| Crystal | Space group | Case | Functional | Remark | top zone-centre optical mode [cm-1] |
|---|---|---|---|---|---|
| ordered Cd0.2Zn0.8Te | P3m1 | -2% biaxial strain in the (0001) plane | r2SCAN | without LO-TO splitting | 205 |